Q: What does r²SCAN give for Cs4KCuO2Se (P4/mmm)?
A: The E_form is -1.19 eV atom⁻¹.

Task: estimate the GGA-PBEsol result for ordered Cs0.5Rb1.5Te (P-4m2).
Answer: lowest ω_opt(Γ) (< 0 if imaginary) 42.99 1/cm, mean high-frequency relative permittivity 3.557 and n_∞ (orientational average) 1.886

Q: What does BLYP give for TiMo2Ga9 (Fmmm)?
A: The average DOS within approximately ±0.4 eV of the Fermi level is 0.420 states/eV per atom.

Q: What does evGW0@r2SCAN give for chalcopyrite silver indium disulfide (I-42d)?
A: The computed E_g^dir is 1.476 eV.
Measurements on it find a band gap of 1.91 eV (chalcopyrite, 300 K, direct, unpolarised light, photoconductivity).

Task: estimate the r2SCAN+rVV10 result for HfSnZrSe5Te (Cm) (remark: doubtful: it includes the strain energy of another functional's geometry).
Answer: alloy formation enthalpy from the Cm parent compounds Hf2ZrSe5Te and Sn2ZrSe5Te 18.96 meV atom⁻¹

Task: estimate the optB88-vdW result for SrZn2Pd3 (P6/mmm).
Answer: average DOS within approximately ±0.4 eV of the Fermi level 0.316 states/eV per atom and maximum zone-centre vibrational frequency of the computational cell 240.1 1/cm

Task: estimate the r²SCAN result for CsK2Au3Bi2 (R-3m).
Answer: maximum zone-centre vibrational frequency of the computational cell 158.3 1/cm

Q: What does HSE give for Nb2CoIr3 (R-3m) (remark: doubtful: the cell isn't fully relaxed)?
A: The E_form is -0.34 eV atom⁻¹.

Q: What does r2SCAN+SOC give for Y3AsTe2 (P-3m1)?
A: The E_form is -1.68 eV atom⁻¹.

Task: estimate the GGA-PBEsol result for V3Zn (P4/mmm) (at the lattice parameters of V3Al).
Answer: room-temperature resistivity 39.2 μΩ·cm

Task: estimate the MACE-MPA-0 (machine-learned potential) result for post-perovskite calcium metastannate.
Answer: E_form -2.38 eV atom⁻¹

Task: estimate the HSE result for PdAlSb (F-43m).
Answer: bulk elastic modulus 103 GPa